DFT results

Within DFT (LDA), Ti2AlSb (space group #47) is found to have a ΔHf of -0.34 eV atom⁻¹.
Within PET-OMat-S (machine-learned potential), ordered Sn0.25Ge0.75S (space group #6) is found to have a ΔHf of -0.27 eV atom⁻¹.
Within MACE-MPA-0 (machine-learned potential), Hg2PbGeO6 (space group R-3) (1 + 1 superlattice) is found to have a ΔHf of -0.92 eV atom⁻¹.
Within PET-MAD-S 1.6 (machine-learned potential), HfWC (space group P3m1) is found to have a ΔHf of -0.49 eV atom⁻¹.
A two-dimensional structure of Bi2Se2Te was studied in r2SCAN+D3(BJ), where its ΔHf equals -0.29 eV atom⁻¹.
defect chalcopyrite cadmium gallium sulfide (space group #82) was studied in DFT-PBE, where its ΔHf equals -0.68 eV atom⁻¹.
Sc2InN3 (space group #71) was studied in DFT-PBE, where its ΔHf equals -1.14 eV atom⁻¹.
Within PET-OMat-S (machine-learned potential), CsRbSe (space group P4/mmm) (2 + 2 superlattice) is found to have a ΔHf of -1.07 eV atom⁻¹.
TaNbCN (space group Pma2) (2 + 2 superlattice) was studied in DFT-PBE, where its ΔHf equals -0.85 eV atom⁻¹.
Within DFT-PBE, tantalum(III) nitride (TaN) (space group #109) is found to have a ΔHf of -1.12 eV atom⁻¹. Experiment gives TaN (phase not stated) a formation enthalpy of -252.4 kJ/mol (298 K).
In3PAsSb (space group #44) was studied in PET-MAD-S 1.6+D3(BJ) (machine-learned potential), where its ΔHf equals -0.28 eV atom⁻¹.
HfNbO4 (space group #4) was studied in DFT (r2SCAN) (remark: doubtful: it includes the strain energy of another functional's geometry), where its ΔHf equals -3.24 eV atom⁻¹.
Within DFT (r2SCAN), ordered Hf0.5Zr0.5TiN (space group #4) (2/2 superlattice) (remark: doubtful: it includes the strain energy of another functional's geometry) is found to have a ΔHf of -1.39 eV atom⁻¹.
Within PET-OMat-S (machine-learned potential), Pb5SnSe6 (space group #12) is found to have a ΔHf of -0.54 eV atom⁻¹.
Within r2SCAN+D3(BJ), a two-dimensional structure of BiSbTe3 (remark: doubtful: it includes the strain energy of another functional's geometry) is found to have a ΔHf of -0.13 eV atom⁻¹.
Within DFT-PBEsol, trigonal trimagnesium diantimonide is found to have a ΔHf of -0.37 eV atom⁻¹. In the lab, it shows a formation enthalpy of -68.1 kcal/mol.